First-principles data

evGW0 predicts that BaAu2O4 [I41/a] has a calculated VBM–CBM gap of 3.18 eV.
DD-r²SCANH with spin-orbit coupling predicts that tetragonal KLi3Te2 [P4/nmm, no. 129] has a calculated VBM–CBM gap of 3.92 eV.
DFT (r2SCAN) predicts that triclinic WMoO6 [P1, no. 1] (non-spin-polarized) has a calculated VBM–CBM gap of 2.56 eV.
As measured, BaTiO3 (tetragonal, P4mm) has a band gap of 3.2 eV (approximate). GW (G0W0 from r²SCAN) predicts that BaTiO3 [C2221] (start: r²SCAN) has a calculated VBM–CBM gap of 3.92 eV.
r²SCAN+U gives HgVO3 [Pnma] a calculated VBM–CBM gap of 0.63 eV.
hybrid DFT (HSE06) predicts that cubic In3TaS4 [I-43m, no. 217] has a calculated VBM–CBM gap of 2.65 eV.
DFT (r2SCAN) gives tetragonal CsMgAs [P4/nmm, no. 129] a calculated VBM–CBM gap of 1.59 eV.
r²SCAN+rVV10 predicts that cubic Cs2ScInF6 [Fm-3m, no. 225] has a calculated VBM–CBM gap of 4.23 eV.